Computed values

Task: estimate the DFT-r2SCAN result for the (112) surface of Pt2PdSi in Cmcm (remark: on (112), with the saddle 0.07 eV below the gas).
Answer: barrier to splitting gaseous H2O in r2SCAN 0.00 eV

Q: What does DFT-r2SCAN give for the Hf8 N5(201) surface in P-4m2, #115 (remark: on the first side of (201), with the saddle 1.24 eV below the gas)?
A: The barrier to splitting gaseous H2O in r2SCAN is 0.00 eV.

Q: What does DFT-r2SCAN give for the Ta2Ni3Si Laves phase(11-22) surface (remark: on (11−22), with the saddle 0.76 eV below the gas)?
A: The barrier to splitting gaseous H2O in r2SCAN is 0.00 eV.

Task: estimate the DFT-r2SCAN result for the (0001) surface of HgTi3N2 in P63/mmc (remark: on (0001), with the saddle 0.20 eV below the gas).
Answer: barrier to splitting gaseous H2O in r2SCAN 0.00 eV

Task: estimate the DFT-r2SCAN result for the Hf2 In1 Nb1(001) surface in P4/mmm, #123 (remark: on the Hf side of (001), with the saddle 0.68 eV below the gas).
Answer: barrier to splitting gaseous H2O in r2SCAN 0.00 eV

Task: estimate the DFT-r2SCAN result for the Al1 Co1 U1(11-21) surface in P-62m, #189 (remark: on the UCo side of (11−21)).
Answer: barrier to splitting gaseous H2O in r2SCAN 0.00 eV

Task: estimate the DFT-r2SCAN result for the (121) surface of Tm3Pd4Ge4 in Immm (remark: on (121), with the saddle 0.57 eV below the gas).
Answer: barrier to splitting gaseous H2O in r2SCAN 0.00 eV

Q: What does DFT-r2SCAN give for the C3 Hf2 Zr1(10-12) surface in P-3m1, #164 (remark: on (10−12), with the saddle 0.42 eV below the gas)?
A: The barrier to splitting gaseous H2O in r2SCAN is 0.00 eV.

Q: What does DFT-r2SCAN give for the Ca2 In1(100) surface in Pnma, #62 (remark: on the first side of (100), with the saddle 0.80 eV below the gas)?
A: The barrier to splitting gaseous H2O in r2SCAN is 0.00 eV.

Q: What does DFT-r2SCAN give for the Pd1 Tl1(10-10) surface in P6_3/mmc, #194 (remark: on (10−10), O next to Tl, H to Pd)?
A: The barrier to splitting gaseous H2O in r2SCAN is 0.97 eV, the barrier to splitting adsorbed H2O in r2SCAN is 1.27 eV and the transition-state energy for splitting H2O in r2SCAN is 0.969 eV.

Q: What does DFT-r2SCAN give for the Ge1 Ir1 Ti1(100) surface in Pnma, #62 (remark: on (100), with the saddle 0.60 eV below the gas)?
A: The barrier to splitting gaseous H2O in r2SCAN is 0.00 eV.

Task: estimate the DFT-r2SCAN result for the B1 N2 Zr4(130) surface in Cmcm, #63 (remark: on (130), with the saddle 0.77 eV below the gas).
Answer: barrier to splitting gaseous H2O in r2SCAN 0.00 eV

Q: What does DFT-r2SCAN give for the Ac5 Sn1 Te4(001) surface in I4/m, #87 (remark: on (001), with the saddle 0.28 eV below the gas)?
A: The barrier to splitting gaseous H2O in r2SCAN is 0.00 eV.

Task: estimate the DFT-r2SCAN result for the B4 Nb2 Ta1(112) surface in Immm, #71 (remark: on (112), with the saddle 0.44 eV below the gas).
Answer: barrier to splitting gaseous H2O in r2SCAN 0.00 eV

Task: estimate the DFT-r2SCAN result for the (001) surface of Fe2Ni5Ga in P4/mmm (remark: on the Ni side of (001), next to Ni).
Answer: barrier to splitting gaseous H2O in r2SCAN 0.22 eV, barrier to splitting adsorbed H2O in r2SCAN 0.65 eV, transition-state energy for splitting H2O in r2SCAN 0.22 eV and energy of H2O's fragments side by side in r2SCAN -0.95 eV

Q: What does DFT-r2SCAN give for the (211) surface of Hf4NiSi in P4/mcc (remark: on (211), with the saddle 1.07 eV below the gas)?
A: The barrier to splitting gaseous H2O in r2SCAN is 0.00 eV.

Task: estimate the DFT-r2SCAN result for the C3 Nb2 Ta2(31-1) surface in C2/m, #12 (remark: on (31−1), with the saddle 0.16 eV below the gas).
Answer: barrier to splitting gaseous H2O in r2SCAN 0.00 eV

Task: estimate the DFT-r2SCAN result for the Be3 Pd1(112) surface in I4/mmm, #139 (remark: on (112)).
Answer: barrier to splitting gaseous H2O in r2SCAN 0.00 eV

Q: What does DFT-r2SCAN give for the (10-10) surface of Nb5CuSn3 in P63/mcm (remark: on (10−10), with the saddle 0.30 eV below the gas)?
A: The barrier to splitting gaseous H2O in r2SCAN is 0.00 eV.

Task: estimate the DFT-r2SCAN result for the C54 titanium digermanide(131) surface in Fddd, #70 (remark: on (131), with the saddle 0.50 eV below the gas).
Answer: barrier to splitting gaseous H2O in r2SCAN 0.00 eV

Q: What does DFT-r2SCAN give for the Au2 Pd1 Ti1(001) surface in Pmmn, #59 (remark: on (001))?
A: The barrier to splitting gaseous H2O in r2SCAN is 0.00 eV.

Task: estimate the DFT-r2SCAN result for the (01-12) surface of Sc3AsTe2 in R-3m (remark: on (01−12), with the saddle 0.07 eV below the gas).
Answer: barrier to splitting gaseous H2O in r2SCAN 0.00 eV

Task: estimate the DFT-r2SCAN result for the B2 Pd5(11-1) surface in C2/c, #15 (remark: on (11−1), O next to B, H to Pd).
Answer: barrier to splitting gaseous H2O in r2SCAN 0.43 eV, barrier to splitting adsorbed H2O in r2SCAN 0.94 eV and transition-state energy for splitting H2O in r2SCAN 0.426 eV

Task: estimate the DFT-r2SCAN result for the Cu1 Hf1 Ti1(001) surface in P4/nmm, #129 (remark: on the Ti side of (001), with the saddle 0.66 eV below the gas).
Answer: barrier to splitting gaseous H2O in r2SCAN 0.00 eV

Q: What does DFT-r2SCAN give for the Cu13 Li3(100) surface in Amm2, #38 (remark: on the first side of (100), with the saddle 0.12 eV below the gas)?
A: The barrier to splitting gaseous H2O in r2SCAN is 0.00 eV.

Task: estimate the DFT-r2SCAN result for the Ag1 Mg1 Zr1(001) surface in P4/nmm, #129 (remark: on (001), with the saddle 0.18 eV below the gas).
Answer: barrier to splitting gaseous H2O in r2SCAN 0.00 eV

Task: estimate the DFT-r2SCAN result for the B2 Ce1 Ni1 Ru2(201) surface in Cmmm, #65 (remark: on (201), with the saddle 0.60 eV below the gas).
Answer: barrier to splitting gaseous H2O in r2SCAN 0.00 eV

Task: estimate the DFT-r2SCAN result for the Be1 Cu3 S4(110) surface in I-42m, #121 (remark: on the CuBeS2 side of (110), with the saddle 0.32 eV below the gas).
Answer: barrier to splitting gaseous H2O in r2SCAN 0.00 eV

Task: estimate the DFT-r2SCAN result for the Ni3 Pt1 Si4(012) surface in P2_1/m, #11 (remark: on (012), with the saddle 0.35 eV below the gas).
Answer: barrier to splitting gaseous H2O in r2SCAN 0.00 eV

Q: What does DFT-r2SCAN give for the (10-1) surface of TiMo3As4 in Pm (remark: on the first side of (10−1), with the saddle 0.64 eV below the gas)?
A: The barrier to splitting gaseous H2O in r2SCAN is 0.00 eV.

Q: What does DFT-r2SCAN give for the (111) surface of Ba2NiWO6 in Fm-3m (remark: on (111), with the saddle 0.55 eV below the gas)?
A: The barrier to splitting gaseous H2O in r2SCAN is 0.00 eV.

Task: estimate the DFT-r2SCAN result for the double perovskite barium manganese tungstate(111) surface (remark: on (111), with the saddle 0.68 eV below the gas).
Answer: barrier to splitting gaseous H2O in r2SCAN 0.00 eV